According to r2SCAN, Co4Ir (space group I4/m) has a plasma frequency of 6.03 eV, a rms Fermi velocity of 4.85 ×10⁵ m/s, a resistivity times mean free path of 7.52 ×10⁻¹⁶ Ω m², a lowest plasma frequency of 5.93 eV, a highest plasma frequency of 6.22 eV and a resistivity times mean free path along best axis of 6.68 ×10⁻¹⁶ Ω m².
According to r2SCAN, Pt₃Sn₂Sb (space group Cmcm) has a resistivity times mean free path along worst axis of 15.1 ×10⁻¹⁶ Ω m².